{"formula": "PtIrZr₂Si₂", "sg": "#31", "case": "neutral zirconium-on-iridium antisite (ZrIr), 24-site supercell", "xc": "r2SCAN+rVV10", "density of states within about 0.4 eV of the Fermi level [states/eV per atom]": 0.452}
{"formula": "Ti2Pt2S3Se5", "sg": "Pm", "case": "Cl substituting for S (site 3 of 3), 8.33% Cl", "xc": "r2SCAN+SOC", "density of states within about 0.4 eV of the Fermi level [states/eV per atom]": 0.341}
{"formula": "HfCo₂Si₂", "sg": "#139", "case": "gold incorporated on the silicon sublattice (AuSi), 1 out of 10", "xc": "PBEsol", "density of states within about 0.4 eV of the Fermi level [states/eV per atom]": 0.596}
{"formula": "W₂B", "sg": "#140", "case": "nitrogen incorporated on the boron sublattice (NB), 1 out of 8", "xc": "HSE06", "density of states within about 0.4 eV of the Fermi level [states/eV per atom]": 0.414}
{"formula": "Zr5Fe2Pd", "sg": "I4/mcm", "case": "Ni substituting for Fe, 1 in 8", "xc": "PBEsol", "density of states within about 0.4 eV of the Fermi level [states/eV per atom]": 1.016}
{"formula": "In₅S₇", "sg": "#12", "xc": "SOGGA", "density of states within about 0.4 eV of the Fermi level [states/eV per atom]": 0.151}
{"formula": "BaBi4O6Cl2", "sg": "I4/mmm", "case": "neutral Bi vacancy (site 1 of 2), 26-atom cell", "xc": "mBEEF", "density of states within about 0.4 eV of the Fermi level [states/eV per atom]": 0.688}
{"formula": "Sr₂N₂Cl", "sg": "#15", "xc": "r2SCAN+D3(BJ)-ATM", "density of states within about 0.4 eV of the Fermi level [states/eV per atom]": 0.368}
{"formula": "WNbS₄", "sg": "#160", "case": "neutral sulfur vacancy (VS) (site 7 of 8), 36-site supercell", "xc": "HSEsol+SOC", "density of states within about 0.4 eV of the Fermi level [states/eV per atom]": 0.320}
{"formula": "NbAu2", "sg": "P6/mmm", "xc": "optB88-vdW", "density of states within about 0.4 eV of the Fermi level [states/eV per atom]": 0.379}
{"formula": "Ga₅Mg", "sg": "#155", "xc": "HSE06", "remark": "doubtful", "density of states within about 0.4 eV of the Fermi level [states/eV per atom]": 0.304}
{"formula": "Cu₃AsSe₄", "sg": "#215", "case": "phosphorus incorporated on the arsenic sublattice (PAs), 1 out of 8", "xc": "EV93", "density of states within about 0.4 eV of the Fermi level [states/eV per atom]": 0.426}
{"formula": "Rh₂CoFe₅", "sg": "#139", "xc": "PBEsol", "density of states within about 0.4 eV of the Fermi level [states/eV per atom]": 0.806, "spin polarisation near the Fermi level [%]": -50.48, "largest spin moment on one atom [μB]": 2.893, "magnetocrystalline anisotropy (positive for an easy axis) [meV/atom]": 0.034, "magnetocrystalline anisotropy per volume (positive for an easy axis) [MJ/m³]": 0.446, "orbital moment of the most magnetic element [μB]": 0.061}
{"formula": "BaGa", "sg": "I4/mmm", "case": "Sn substituting for Ga, 25% Sn", "xc": "PBEsol", "remark": "doubtful: the cells may differ in a second way, such as a distortion that only some of them made, so their differences needn't come from the stated change", "density of states within about 0.4 eV of the Fermi level [states/eV per atom]": 0.674}
{"formula": "Al₃PtTaTi", "sg": "#38", "case": "gold incorporated on the platinum sublattice (AuPt), 1 out of 6", "xc": "r²SCAN", "density of states within about 0.4 eV of the Fermi level [states/eV per atom]": 0.423}
{"formula": "CaIrGaSn", "sg": "Cmc21", "case": "As substituting for Sn, 1 in 8", "xc": "HSE06", "density of states within about 0.4 eV of the Fermi level [states/eV per atom]": 0.349}
{"formula": "ZnSr₂Ba₂", "sg": "#139", "case": "calcium incorporated on the barium sublattice (CaBa), dopant: Ca, 10%", "xc": "PBEsol", "density of states within about 0.4 eV of the Fermi level [states/eV per atom]": 1.161}
{"formula": "Mo₂TiWTe₈", "sg": "#1", "case": "neutral titanium-on-molybdenum antisite (TiMo) (site 1 of 2), 24-site supercell", "xc": "HSE03", "density of states within about 0.4 eV of the Fermi level [states/eV per atom]": 0.480}
{"formula": "Ir₃Fe", "sg": "#221", "case": "molybdenum incorporated on the iron sublattice (MoFe), dopant: Mo, 25%", "xc": "LDA", "density of states within about 0.4 eV of the Fermi level [states/eV per atom]": 1.087, "spin polarisation near the Fermi level [%]": 7.68, "net spin moment of the cell [μB]": 8.626, "largest spin moment on one atom [μB]": 2.479}
{"formula": "Au₄Y", "sg": "#12", "case": "silver incorporated on the gold sublattice (AgAu), 1 out of 24", "xc": "r2SCAN+SOC", "density of states within about 0.4 eV of the Fermi level [states/eV per atom]": 0.271}
{"formula": "Ru6NiAl7", "sg": "R-3", "case": "Si substituting for Al (next to 1 Ni and 7 Ru), 1 in 14", "xc": "PBEsol", "density of states within about 0.4 eV of the Fermi level [states/eV per atom]": 0.638}
{"formula": "Al₅Cu₃NiCo", "sg": "#99", "case": "cadmium incorporated on the aluminum sublattice (CdAl) (site 5 of 5), 1 out of 20", "xc": "r2SCAN+rVV10", "density of states within about 0.4 eV of the Fermi level [states/eV per atom]": 0.220, "spin polarisation near the Fermi level [%]": 6.08, "net spin moment of the cell [μB]": 2.612, "largest spin moment on one atom [μB]": 0.856}
{"formula": "Ni₅RhCo₅", "sg": "#1", "xc": "HSE06", "density of states within about 0.4 eV of the Fermi level [states/eV per atom]": 0.294, "spin polarisation near the Fermi level [%]": -29.92, "largest spin moment on one atom [μB]": 2.166}
{"formula": "TaSi2", "sg": "P3112", "case": "Ti substituting for Si, 1 in 18", "xc": "r²SCAN", "density of states within about 0.4 eV of the Fermi level [states/eV per atom]": 0.313}